First-principles data

Si5C3SnGe [#8] was studied in PBE (remark: doubtful: the cell and its end members may not have kept one structure), where its mixing enthalpy with respect to Cm Si5C3Ge2 and Cm Si5C3Sn2 equals 52.18 meV atom⁻¹.